Simulation summary

With DD-r2SCANH with spin-orbit coupling, we obtain for Zr3GeO8 in I-42m a calculated band gap of 6.48 eV.